Computed values

Formula, System, Theory, Remark, Shift of the vacuum level by the adsorbate (relative to the adsorbate-free surface) [eV]
α-cristobalite SiO2(101) with 4.9 single silanols per nm², "intact adsorbed ScCp3, coverage 0.61 per nm²", r2SCAN on r2SCAN+rVV10 geometries, "partly dissociated, with a bond stretched by over 18%", 0.01
clean α-Al2O3(0001) surface, "reacted HfI4 (split into HfI3 (on Al and O) and I (on Al)), at a coverage of 0.73/nm²", r2SCAN on r2SCAN+rVV10 geometries, other products may be lower, 0.44
am-HfO2 with a surface OH concentration of 6.7 per nm², "reacted hexafluoroacetylacetone (enol) (split into C5HF6O2 (on Hf) and H (on O)), at a coverage of 0.84/nm²", r2SCAN on r2SCAN+rVV10 geometries, "one small patch, and a learned potential made the glass; other products may be lower", 0.35